Calculated properties

Formula	Case	Functional	Remark	Result
amorphous Al2O3	reaction Al-O + H2O → Al-OH + H-O of one molecule with one Al-O bond, at one 1.95 Å bond picked as typical, with the attacked Al bonded to 5 O, and the leaving O to 3 Al at angles of 98° and 121° to the bond, in the product	r2SCAN+rVV10	a learned potential made the glass; other bonds change too	attacked-Al Bader charge 2.51 e; atoms-in-molecules (AIM) net charge of the leaving oxygen -1.50 e; atoms-in-molecules (AIM) net charge of the molecule's oxygen -1.55 e; QTAIM charge of the transferred H atom 0.62 e
a-SiO2 with a surface OH coverage of 4.1 per nm²	reaction [C11H19O2]* + Hf(NMe2)4 → NMe2* + [C11H19O2]Hf(NMe2)3* (Hf(NMe2)4 = tetrakis(dimethylamido)hafnium) at a full inhibitor layer of 2,2,6,6-tetramethyl-3,5-heptanedione (enol) (bound by Hthd + OH* → C11H19O2* + H2O; 1.4 per nm²), less one molecule per cell,, 1.45 nm² supercell, gas pressure 10 Pa	transition-state theory on HSE06-D3(BJ)//r2SCAN+rVV10	not checked against measurements; from a constrained structure, not a true saddle; one patch of a glass that a learned potential made; the product can fall back, so it assumes a further step that takes 1 s; the slab has a lower form; with estimated vibrations	log10 of net reaction events per site per second at 150 °C, disregarding competing reactions -32.3; log10 of net reaction events per site per second at 250 °C, disregarding competing reactions -29.6; log10 of net reaction events per site per second at 350 °C, disregarding competing reactions -27.8
Si(100)-(2×1) surface with one NH2 and one H per dimer (all NH2 on the same side of the dimer row)	etch step (*Si)2(*SiH)Si(NH2) + H2O(g) + H2O(g) → (*Si)2(*SiH)Si(OH) + H2O(g) + NH3(g) (H2O replacing NH2, with a second H2O as the proton's relay), 1.18 nm² surface cell	HSE06-D3(BJ)//r2SCAN+rVV10	its k-points omit Γ, so the gap may be too wide	theoretical energy gap E_g of the thin slab with its surface states prior to the reaction 1.96 eV; position of the slab's highest filled level prior to reaction, with the vacuum level set to zero -4.84 eV; energy of the lowest unoccupied state of the initial slab, referenced to vacuum -2.87 eV; theoretical HOMO–LUMO gap of the thin slab after the step (including surface states, any gaseous product removed) 1.99 eV; E_HOMO − E_vac of the slab (after the step, any gaseous product desorbed) -4.83 eV; E_LUMO of the reacted slab (E_vac = 0, any gas product removed) -2.84 eV
CHCHC* on Ru(10-11)	-	r2SCAN+rVV10//rev-vdW-DF2	the same calculation in rev-vdW-DF2 missed its lab check	ΔE_form (ref. CH4(g) and H2(g)) 2.33 eV